DFT results

HSE06 predicts that amorphous InGaZnO<sub>4</sub> with an O vacancy, quenched at a rate of 3 K/ps (sample #6, 168 atoms) (remark: a learned potential made the glass; not checked against measurements) has a long-range diffusion barrier relative to the most stable site, q = +2 of 1.50 eV.